HSE06 hybrid DFT gives BeZn4S5 (I-4m2) (under biaxial strain of +1.2% in the (001) plane) a calculated minimum vertical band gap of 3.654 eV, an energy relative to the unstrained structure of 1.726 meV atom⁻¹ and an average in-plane normal stress (+ tensile, − compressive) of 1.214 GPa.

SCAN gives BiAlSb2S6 (R3m) (remark: doubtful: it includes the strain energy of another functional's geometry) a formation energy of -0.44 eV atom⁻¹.

PET-MAD-S 1.6 (machine-learned potential) predicts that Au2ZnGeTe2Se2 (P1) has a bulk modulus B of 21 GPa.

rVV10 gives CdSn3O4 (Amm2) (under biaxial strain of +2% in the (001) plane) a lowest optical phonon frequency at Γ (imaginary shown as negative) of 63.40 1/cm.

DFT (PBEsol) gives LaPd4In2 (I4/mmm) a mean density of states in a window of roughly ±0.2 eV centred on EF of 0.461 states/eV per atom, a modulus of rigidity (Hill average) of 35.04 GPa, a VRH Young's modulus of 96.09 GPa, an elastic stiffness coefficient c11 of 181.7 GPa, an elastic stiffness coefficient c12 of 119.7 GPa and an elastic stiffness coefficient c13 of 87.13 GPa.

DFT (PBEsol) gives Mg6SO3Se2 (P1) (pressure: 6 GPa) a calculated Eg of 2.78 eV.

r2SCAN meta-GGA predicts that La4Zn3Ga (R-3m) has a lowest optical phonon frequency at Γ (imaginary shown as negative) of 61.27 1/cm.

DFT (PBEsol) gives MgPb5SSe5 (P2/m) (+3% biaxial strain in the (001) plane) a lowest optical phonon frequency at Γ (imaginary shown as negative) of 22.06 1/cm.

DFT (PBEsol) predicts that PbSnO3 (lead metastannate) (R-3) has a bulk modulus B of 40 GPa.

r2SCAN meta-GGA predicts that ordered In0.625Al0.375P (R3m) has an a of 4.059 Å, a c-axis lattice parameter of 79.78 Å, a density of 3.951 g/cc and an average distance from each atom to its closest neighbor of 2.452 Å.

DFT-LDA gives LaYCN2O2 (P3m1) a bulk modulus B of 126 GPa.

r2SCAN meta-GGA gives ordered Mg2.5Cd0.5Pt2Au (I4/mmm) (pressure: 10 GPa) a lowest optical phonon frequency at Γ (imaginary shown as negative) of 71.45 1/cm.

DFT (PBEsol) predicts that YNiSb (P6_3/mmc) has a formation energy of -0.86 eV atom⁻¹.

DFT (PBEsol) predicts that Mn4CP (I422) has a formation energy of -0.07 eV atom⁻¹.

OFR2 gives Cu2HgSiSe4 (I-42m) (under biaxial strain of -4.5% in the (001) plane, other dimensions fixed) an energy relative to the unstrained structure of 49.32 meV atom⁻¹ and an average in-plane normal stress (+ tensile, − compressive) of -8.696 GPa.

DFT (PBEsol) gives AlGa3N3Sb (Cm) a formation energy of -0.22 eV atom⁻¹.